DFT results

compound; symmetry; theory; hole mass (harmonic mean over directions) [m_e]
tetragonal LaZnPO; #129; r2SCAN; 0.439
trigonal Zn3SSeTe; #156; GLLB-SC; 0.262